amorphous SiO2 with a surface OH density of 4.1 nm⁻², etch step (*O)3SiF + PF5(g) → (*O)2SiF2 + *OPF4 (PF5 breaking the Si-O back bond), at the Si that starts bonded to F at 1.56, O at 1.61, O at 1.62 and O at 1.63 Å, whose 1.61 Å bond breaks, 1.45 nm² cell
functional: r2SCAN+rVV10
remark: one patch of a glass that a learned potential made; one site of one small amorphous model; the surface is metastable, as it has a lower form
HOMO level of the slab before the etch step (E_vac = 0): -8.03 eV
slab LUMO energy vs. vacuum before the reaction step: -1.85 eV
difference in outward supercell dipole between the transition state and the starting surface (TS minus surface): -0.30 e Å

neutral Rb atom interacting with a neutral I atom in vacuum, lowest electronic state found, positive if the I end is positive
functional: scalar-relativistic r2SCAN
permanent dipole moment (PDM) at R = 0.7 Å: -2.28 D
permanent dipole moment (PDM) at R = 0.8 Å: -1.89 D
permanent dipole moment (PDM) at R = 0.9 Å: -1.88 D
permanent dipole moment (PDM) at R = 1 Å: -2.04 D
permanent dipole moment (PDM) at R = 1.1 Å: -2.10 D
permanent dipole moment (PDM) at R = 1.2 Å: 0.17 D

ZnO (space group P63mc), substitutional Fe on the Zn site at the (11-20) prismatic stacking fault, with a shift of 1/2[1-101], charge +1
functional: HSE06 on r2SCAN geometries
remark: not checked against measurements
segregation energy at the site closest to the fault plane (negative = bound): 0.005 eV
minimum segregation energy among sites near the fault, negative if attractive: -0.079 eV

beta-Si3N4, palladium interstitial defect
functional: hybrid DFT (HSE06)
remark: a lower state may be missing; this method missed its lab check on levels
ZPL energy for electron capture by the +1 charge state: 4.02 eV
relaxation energy for electron capture in charge state +1: 1.01 eV
⟨ħω⟩ (e⁻ capture, initial q = +1): 65 meV
classical electron capture barrier ΔE_b (initial charge +1): 2.25 eV
PL peak position for radiative electron capture by the +1 charge state: 3.01 eV
free-to-bound emission linewidth at 300 K (electron capture in charge state +1): 0.66 eV

amorphous phase of In-Ga-Zn-O with 2:1:2 cation stoichiometry, Zn atom (bonded to 4 O; 2.76 Å from the defect) at an O vacancy holding two H (charge +2; as one H on metal and a hydroxyl; the missing O was bonded to 3 In and 1 Ga; nearest metals Ga at 1.8 Å, In at 2.3 Å, In at 2.5 Å, In at 2.5 Å and Ga at 3.6 Å)
functional: LAK on r2SCAN geometries
remark: such values missed their lab check; a learned potential made the glass
electric quadrupole interaction constant C_Q(⁶⁷Zn): 17.5 MHz

N on O's site in amorphous In-Ga-Zn oxide (In:Ga:Zn = 5:1:6), at an O site originally bonded to In at 1.99 Å, In at 2.19 Å, In at 2.20 Å, In at 2.24 Å
functional: DFT (r2SCAN)
remark: a learned potential made the glass; not checked against measurements, and a related check on crystals missed; one site in one model
E(+1/−1) - E_VBM: 0.20 eV

gaseous CF3COOH, name: trifluoroacetic acid
functional: binary-encounter-Bethe (BEB) theory on Hartree-Fock orbitals with an ωB97M-V threshold
remark: not checked against measurements
k_iz (Maxwellian, T_e = 2 eV): 2.9e-17 m³/s
k_iz (Maxwellian, T_e = 3 eV): 3.7e-16 m³/s
k_iz (Maxwellian, T_e = 5 eV): 3.8e-15 m³/s
k_iz (Maxwellian, T_e = 10 eV): 3.1e-14 m³/s

the gas-phase ion-pair formation e⁻ + CoCl(tmeda) → Co(tmeda)⁺ + Cl⁻ + e⁻, tmeda: tetramethylethylenediamine
functional: PBE0-D3(BJ)//ωB97X-D3(BJ)
remark: not checked against measurements
thermochemical onset at 0 K: 5.90 eV

a single Re adatom on graphene, unreacted with the surface
functional: DFT-PBEsol
remark: the same calculation in r2SCAN+rVV10 missed its lab check
adatom binding energy E_b, free-atom reference (positive = bound): 0.09 eV

RuAl (space group Pm-3m), ruthenium self-interstitial
functional: RPBE
remark: the same calculation in r2SCAN missed its lab check on diffusion in compounds; uses lower magnetic states in which it wasn't relaxed
migration barrier E_m: 0.09 eV
activation enthalpy of diffusion, ΔH_f + ΔH_m, at stoichiometry and 300 °C: 5.09 eV

Sc(OH)2(H2O)–NHSc(OH)2(H2O) + H2O (aqueous Sc–N cleavage, ScN cluster model), 3 further explicit waters, in pure water, hydrolysis
functional: ωB97M-V/C-PCM//B3LYP-D4
remark: this method missed its lab check; the metal has fewer neighbors than in many solids, so may react far more easily than its film; the metal may hold too few waters; ωB97M-V's barriers on metals are below measured ones; forms with a further bridge, which can be much lower, were left out
free energy of activation ΔG_act (25 °C, max. rise from reactants or any prior minimum): 59.1 kJ mol⁻¹
log10(k_Eyring/s⁻¹) per bond at 25 °C in pure water: 2.4

PH3 adsorbed on bare monoclinic HfO2(-111), coverage 0.76 per nm², intact
functional: RPBE-D3//r2SCAN+rVV10
remark: not checked against measurements
E_slab+ads − E_slab − E_ads,free: -0.65 eV

SiO2 on Si(001) (model 3), Si atom (bonded to 1 F at 1.58 Å and 3 O at 1.60 to 1.62 Å; bonded to the added F; 3.8 Å into the amorphous SiO2 from the interface) at an O dangling bond (backed by one Si) with F in place of the O (charge 0; 5.4 Å into the amorphous SiO2 from the interface) in a stack
functional: r2SCAN ΔSCF on HSE06 geometries
remark: atoms' shifts narrowly missed their lab check; one small model of the interface; the frozen core made Si's shifts 12% too large in test molecules
Si 2p core-level shift relative to the same atom in the defect-free structure: 0.66 eV

hydrogen interstitial close to the amorphous HfO2/amorphous InGaZnO4 interface, 0.3 Å into the amorphous HfO2 from interface 1, bonded to 1 O at charge +1, bonded to 1 In + 1 Zn at charge -1
functional: hybrid DFT (HSE06)
remark: one site in one model
total spin moment in charge state 0: 1 μ_B
shortest bond distance from the H atom, to a neighbouring Hf, charge state 0: 2.159 Å
q_IAO(H), charge state 0: 0.03 e
Hirshfeld spin population of the most spin-polarized atom, H, charge state 0: 0.40 μ_B

Ru(chd)(CO)2 adsorbed on Ru(10-15), chd: 1,3-cyclohexadiene
functional: optB88-vdW//rev-vdW-DF2
remark: the same calculation in rev-vdW-DF2 missed its lab check; some starts fell apart, so it may be short-lived
E_f (vs. Ru(s), CH4(g), H2O(g), H2(g)): 5.53 eV

diamond cubic Si (space group Fd-3m), complex of an oxygen interstitial defect and substitutional sulfur, charge +1, C1 symmetry, local vibrational mode: the 2nd highest of 2, mainly a stretch of Si-O
functional: HSE06 at r2SCAN's lattice
harmonic vibrational frequency (64-site supercell, single k-point): 652 cm⁻¹